## Ca2LaN4V (Pmn21)
r2SCAN results
remark: signs depend on the cell's orientation
r33^ion: -4.69 pm/V
r23^ion: 1.25 pm/V
r13^ion: 0.96 pm/V
r51^ion: 0.27 pm/V
r42^ion: 0.07 pm/V

## CdZnS2 (Pmn21)
r2SCAN results
remark: signs depend on the cell's orientation
r33^ion: 0.73 pm/V
r13^ion: -0.57 pm/V
r23^ion: -0.54 pm/V
r51^ion: -0.48 pm/V
r42^ion: -0.39 pm/V

## CaHfO6Y2 (R3)
r2SCAN results
remark: signs depend on the cell's orientation
r13^ion: -1.00 pm/V
r11^ion: -0.86 pm/V
r33^ion: -0.71 pm/V
r51^ion: -0.32 pm/V
r22^ion: -0.15 pm/V
r41^ion: -0.07 pm/V

## MgAl6O10 (Cm)
r2SCAN results
remark: signs depend on the cell's orientation
r33^ion: -0.07 pm/V
r13^ion: -0.05 pm/V
r23^ion: -0.05 pm/V
r11^ion: -0.05 pm/V
r31^ion: -0.03 pm/V
r51^ion: 0.00 pm/V